Simulation summary

SrAlSiH (space group P3m1)
functional: DFT (r2SCAN)
cell volume per atom: 19.1 Å^3/atom